{"formula": "tetragonal VAu₇", "sg": "I4/mmm", "xc": "SevenNet-l3i5 (machine-learned potential)", "cell volume per atom [Å³/atom]": 17.7}